First-principles data

With r2SCAN, we obtain for scandium replacing copper in T′-phase lanthanum cuprate (1 out of 5) a density of states N(E) averaged over approximately EF ± 0.4 eV of 0.091 states/eV per atom.

Calculations on chlorine replacing boron in Ta3B2 in P4/mbm, tetragonal (1 out of 12) with HSE06 yield a density of states N(E) averaged over approximately EF ± 0.4 eV of 0.197 states/eV per atom.